Calculated properties

HfPt$_{2}$SSe$_{5}$ [No. 156], $\mathrm{Te_{Se}}$ defect (site 5 of 5), 1 in every 20 substituted by optB88-vdW -> computed energy gap between occupied and unoccupied states 0.060 eV
In$_{2}$GaAl$_{3}$Sb$_{6}$ [No. 115], neutral $\mathrm{Al_{i}}$ defect, 24-atom supercell by DFT-HSE06 -> computed energy gap between occupied and unoccupied states 0.000 eV
HfV$_{2}$O$_{6}$ [No. 12] by DFT-r2SCAN -> computed energy gap between occupied and unoccupied states 0.730 eV
Al$_{5}$P$_{2}$As$_{3}$ [No. 5], $\mathrm{Se_{As}}$ defect (site 1 of 2), Se doping level: 5.56% by DFT-HSE06 -> computed energy gap between occupied and unoccupied states 0.000 eV
Ba$_{3}$PtAs$_{4}$ [No. 12], $\mathrm{Au_{Pt}}$ defect, 1 in every 5 substituted by DFT-r2SCAN -> computed energy gap between occupied and unoccupied states 0.000 eV
chalcopyrite CGSe, $\mathrm{Mo_{Ga}}$ defect, Mo doping level: 12.5% by DFT-r2SCAN -> computed energy gap between occupied and unoccupied states 0.094 eV
Ga$_{2}$Se$_{2}$Te [No. 109], $\mathrm{Pt_{Ga}}$ defect, 1 in every 16 substituted by SOGGA -> computed energy gap between occupied and unoccupied states 0.236 eV
Cd$_{3}$Zn$_{4}$O$_{7}$ [No. 8], $\mathrm{Ga_{Zn}}$ defect (site 1 of 4), 1 in every 12 substituted by LDA+U -> computed energy gap between occupied and unoccupied states 0.000 eV
Cd2GeAs4 [Pnma], Mn substituting for Ge, 1 in 4 by AM05 (remark: doubtful: the moment doesn't fit the electron count, so bands are partly filled on this k-mesh) -> computed energy gap between occupied and unoccupied states 0.000 eV
Cu$_{2}$HgGeS$_{2}$Se$_{2}$ [No. 42], $\mathrm{Zn_{Hg}}$ defect, 1 in every 4 substituted by optPBE-vdW -> computed energy gap between occupied and unoccupied states 0.062 eV
K$_{2}$SnHfSe$_{4}$ [No. 10], neutral $\mathrm{v_{Sn}}$ defect, 32-atom supercell by DFT-PBEsol -> computed energy gap between occupied and unoccupied states 0.076 eV, computed maximum gap around the Fermi energy 0.319 eV
ZrTi$_{2}$H$_{4}$ [No. 227] by DFT-HSE06 -> computed energy gap between occupied and unoccupied states 0.076 eV
GaAl$_{6}$PAs$_{6}$ [No. 160], neutral $\mathrm{As_{Al}}$ defect (site 3 of 6), 42-atom supercell by DFT-HSE06 -> computed energy gap between occupied and unoccupied states 0.704 eV
Pb$_{4}$SSe$_{2}$Te [No. 65], neutral $\mathrm{O_{i}}$ defect, 32-atom supercell by DFT-PBEsol -> computed energy gap between occupied and unoccupied states 0.179 eV, computed maximum gap around the Fermi energy 0.353 eV
WMoSe$_{4}$ [No. 187], neutral $\mathrm{Mo_{i}}$ defect, 24-atom supercell by DD-r²SCANH -> computed energy gap between occupied and unoccupied states 0.000 eV
stannite Cu$_{2}$HgGeS$_{4}$, $\mathrm{Mn_{Cu}}$ defect, 1 in every 8 substituted by r²SCAN+rVV10 (remark: doubtful: the moment doesn't fit the electron count, so bands are partly filled on this k-mesh) -> computed energy gap between occupied and unoccupied states 0.000 eV
SrCa2Te3 [P-3m1], P substituting for Te (next to 6 Ca), 16.7% P by DSH -> computed energy gap between occupied and unoccupied states 1.283 eV, M$_{tot}$ per cell 1 Bohr magnetons
Sr$_{2}$AlGeAs [No. 2], neutral $\mathrm{Ge_{Al}}$ defect, 30-atom supercell by MS1 -> computed energy gap between occupied and unoccupied states 0.000 eV
Ag$_{2}$FeSnS$_{4}$ [No. 42], $\mathrm{Bi_{Sn}}$ defect, 1 in every 4 substituted by DFT-PBEsol -> computed energy gap between occupied and unoccupied states 0.000 eV
RbAuCl4 [C2/c], Pt substituting for Au, 1 in 6 by N12-SX -> computed energy gap between occupied and unoccupied states 1.446 eV, M$_{tot}$ per cell 1 Bohr magnetons, largest local magnetic moment (spin contribution) 0.606 Bohr magnetons
Si2CN4 [Aea2], Pt substituting for Si, 12.5% Pt by revTPSS -> computed energy gap between occupied and unoccupied states 0.568 eV
CdHg$_{2}$Te$_{3}$ [No. 25], $\mathrm{I_{Te}}$ defect (site 2 of 4), 1 in every 12 substituted by SCAN+rVV10 -> computed energy gap between occupied and unoccupied states 0.000 eV
NaAlP$_{2}$S$_{6}$ [No. 43], neutral $\mathrm{Al_{Na}}$ defect, 40-atom supercell by DD-RSH-CAM -> computed energy gap between occupied and unoccupied states 2.492 eV
trirutile MgBi$_{2}$O$_{6}$ by vdW-DF-cx (remark: doubtful: the k-points may have missed a band edge, or a crossing of bands) -> computed energy gap between occupied and unoccupied states 0.066 eV
Hg4SSe2Te [I-42m], neutral Se-on-S antisite, 32-atom cell by rev-vdW-DF2 -> computed energy gap between occupied and unoccupied states 0.000 eV
KAgRuCl$_{6}$ [No. 149], neutral $\mathrm{K_{i}}$ defect, 27-atom supercell by DFT-HSE06 -> computed energy gap between occupied and unoccupied states 0.184 eV, M$_{tot}$ per cell 5 Bohr magnetons, largest local magnetic moment (spin contribution) 1.251 Bohr magnetons
In$_{3}$Ga$_{4}$AlSb$_{8}$ [No. 6], $\mathrm{Se_{Sb}}$ defect (site 1 of 8), 1 in every 16 substituted by DFT-HSE06 -> computed energy gap between occupied and unoccupied states 0.000 eV
hexagonal gallium monotelluride [No. 194], $\mathrm{Lu_{Te}}$ defect, Lu doping level: 6.25% by DFT-PBEsol -> computed energy gap between occupied and unoccupied states 0.000 eV
Mo$_{3}$Zn$_{2}$N [No. 213] by DFT-PBEsol -> computed energy gap between occupied and unoccupied states 0.000 eV
In$_{8}$P$_{3}$AsSb$_{4}$ [No. 6], neutral $\mathrm{As_{Sb}}$ defect (site 1 of 4), 32-atom supercell by OFR2 -> computed energy gap between occupied and unoccupied states 0.000 eV
InAlAsSb [Pmn21], neutral In vacancy, 32-atom cell by DFT-HSE06 -> computed energy gap between occupied and unoccupied states 0.000 eV
InGa$_{4}$AlSb$_{6}$ [No. 3], neutral $\mathrm{v_{Sb}}$ defect (next to 4 Ga), 24-atom supercell by r²SCAN+rVV10 -> computed energy gap between occupied and unoccupied states 0.000 eV